Calculated properties

With r²SCAN+rVV10, we obtain for a free-standing (110) film of 4 cation layers cut from monoclinic (P21/c) Hf0.5Zr0.5O2 (Hf and Zr in alternate planes, bare) (remark: not checked against measurements; the k-mesh can miss a band edge) an electron affinity from the bulk CBM, averaged over both surfaces of 1.88 eV.
With r2SCAN, we obtain for In (space group I4/mmm) (body-centred tetragonal structure, in tension along [001], other stresses relaxed) (remark: in r2SCAN the structure is unstable, or nearly so, even before it's strained) a true tensile stress at 45% strain of 4.53 GPa, a true tensile stress at 47.5% strain of 4.48 GPa and a true tensile stress at 50% strain of 4.42 GPa.
Calculations on the reaction O-SiH3* + NH3 → O-SiH2(NH2)* + H2 (co-reactant's ligand exchange; following O-H* + SiH3(NiPr2) → O-SiH3* + HNiPr2; the grafted Si is bonded to one O of the surface) on hydroxylated (101) surface of α-cristobalite SiO2, 4.9 OH nm⁻², all single silanols (1.63 nm² slab cell) with transition-state theory on ωB97M-V//r²SCAN+rVV10 (remark: r2SCAN+rVV10 missed its lab check on barriers; a higher saddle may lie on the way) yield a base-10 logarithm of the per-site rate (s⁻¹, per free site) of barrier crossing from the gas at 1 Torr and 100 °C of -9.9, a base-10 logarithm of the per-site rate (s⁻¹, per free site) of barrier crossing from the gas at 1 Torr and 200 °C of -7.8, a base-10 logarithm of the per-site rate (s⁻¹, per free site) of barrier crossing from the gas at 1 Torr and 300 °C of -6.4, a base-10 logarithm of the per-site rate (s⁻¹, per free site) of barrier crossing from the gas at 1 Torr and 400 °C of -5.4, a log10 k_ads→TS (k in s⁻¹) at 100 °C of -7.9 and a log10 k_ads→TS (k in s⁻¹) at 200 °C of -4.1.
Calculations on an interstitial Cu atom in amorphous hydrogenated silicon carbonitride, a-SiCN:H, containing 21 at.% H (ensemble mean over amorphous models, lowest-energy site in each) with DD-PBE0 on r²SCAN geometries (remark: not checked against measurements; the glass is a bond-switching model; the guest binds to a flaw of the glass in some cells; charge or spin leaves the guest in some cells) yield a (0/−) charge transition level above the VBM of 2.46 eV.
Calculations on an interstitially incorporated O2 molecule in amorphous indium-gallium oxide (In:Ga molar ratio of 1:1) with DD-PBE0 (remark: a learned potential made the glass; not checked against measurements, and a related check on crystals missed) yield a SD of ε(0/-2) over sites next to voids of 0.26 eV, a SD of ε(0/-1) over sites next to voids of 0.30 eV and a SD of ε(-1/-2) over sites next to voids of 0.42 eV.
Calculations on tetragonal (P42/nmc) ZrO2 with La on 6.25% of the cation sites and W on 3.12% of the cation sites (stress-free, one quasi-random Zr29La2WO64 cell) with r2SCAN (remark: the same calculation in r2SCAN+rVV10 missed its lab check) yield a mean static relative permittivity at constant strain of 46.1, a smallest principal value of εr^S (static) of 20.8, an intermediate principal component of the static permittivity tensor (clamped) of 57.9 and a highest principal static relative permittivity at constant strain of 59.4.
With HSE06 on r²SCAN geometries, we obtain for an O atom (bonded to 3 Ga; 3.07 Å from the defect) at interstitial H (charge -1; as H on metal; nearest metals Ga at 1.5 Å, Ga at 2.9 Å, Ga at 2.9 Å, Ga at 3.0 Å and Ga at 3.3 Å) in amorphous form of Ga2O3 (remark: such values missed their lab check; a learned potential made the glass; usually not the lowest form at this charge) a ¹⁷O C_Q of 4.18 MHz.
Calculations on the sublimation 1/2 Ga2(C6H14NO)2(tBu)4(s) → GaC14H32NO(g) (C6H14NO has SMILES CC(C)(C)NCC[O-]) (molecular solid, P21/c, 2 f.u. per primitive cell) with r²SCAN+rVV10//rev-vdW-DF2 (remark: the same calculation in rev-vdW-DF2 missed its lab check on differences between like compounds) yield a sublimation energy excluding zero-point and thermal contributions of 109.8 kJ mol⁻¹ and a heat of sublimation at 298 K (approximated as static energy − 2RT) of 104.8 kJ mol⁻¹.
With transition-state theory with Eckart tunneling on PBE0-D3(BJ)//ωB97X-D3(BJ), we obtain for the gas-phase reaction Ru(EtCp)(dmpd) + Si(OH)(NH2)3 → Ru(OSi(NH2)3)(dmpd) + EtCpH (second reactant: a molecular model of a silanol on nitride; surface modeled: silicon nitride; EtCpH: 1-ethylcyclopentadiene, dmpd: 2,4-dimethylpentadienyl) (remark: not checked against measurements; another of the model's groups binds in the highest saddle, which may lie too low; part of the path wasn't followed, so the barrier may be higher) a log10 of the bimolecular rate constant in cm³/(molecule·s) at 100 °C (high-pressure limit) of -34.1, a log10 of the bimolecular rate constant in cm³/(molecule·s) at 200 °C (high-pressure limit) of -30.5, a log10 of the bimolecular rate constant in cm³/(molecule·s) at 300 °C (high-pressure limit) of -28.2 and a log10 of the bimolecular rate constant in cm³/(molecule·s) at 400 °C (high-pressure limit) of -26.5.
With ωB97M-V//ωB97X-D3(BJ), we obtain for gaseous TaI2⁻ (triplet, anion of: tantalum diiodide) (remark: a ground state's spin is unsure) an electronic energy of the S = 2 state relative to the S = 1 state of 0.35 eV.
With DD-RSH-CAM, we obtain for an O(P) center in zinc-blende GaP (space group F-43m) (remark: this method missed its lab check on levels) a zero-phonon line (ZPL) for hole capture at q = 0 of 1.42 eV, a reorganisation energy λ for hole capture by a centre of charge 0 of 0.38 eV, an average phonon energy ⟨ħω⟩ for hole trapping at a defect of charge 0 of 20 meV, a lower-bound estimate of the Huang–Rhys parameter S for hole trapping in charge state 0 of 19.2, a classical barrier for nonradiative hole capture in charge state 0 of 0.72 eV and a free-to-bound emission peak (radiative hole capture, initial q = 0) of 1.04 eV.
Calculations on the reaction CH3* + H* → CH4(g) (recombinative desorption) at two neighbouring rebonded atoms at a step's foot (Si-CH3 and Si-H) on otherwise adsorbate-free Si(001)-(2×1) slab containing rebonded SB steps (4.73 nm² slab cell) with transition-state theory on r²SCAN+rVV10 (remark: this method missed its lab check on barriers; a structure isn't fully relaxed; its electronic state is in doubt; the steps were kept buckled, though a level form with spins is lower in some methods) yield a log₁₀ of the first-order rate constant for barrier crossing at 400 °C, in s⁻¹ of -7.5, a log₁₀ of the first-order rate constant for barrier crossing at 600 °C, in s⁻¹ of -2.7, a log₁₀ of the first-order rate constant for barrier crossing at 800 °C, in s⁻¹ of 0.3 and a log₁₀ of the first-order rate constant for barrier crossing at 1000 °C, in s⁻¹ of 2.4.